- HfZrTi2Ge2Si6 [C2]: LAK density of states within about 0.4 eV of the Fermi energy 0.322 states/eV per atom
- titanium monosilicide [Cmmm], tungsten replacing titanium, 1 in 16: revPBE density of states within about 0.4 eV of the Fermi energy 0.616 states/eV per atom